Calculated properties

With HISS, we obtain for V_O–S complex near the a-La2O3/a-SiO2 interface (d_int = 0.5 Å (in a-La2O3, from interface #1)) (remark: one site in one model; includes a wider rearrangement of the stack; the same calculation in HSE06 missed its lab check) a (+2/0) charge transition level above the a-La2O3 VBM of 2.15 eV.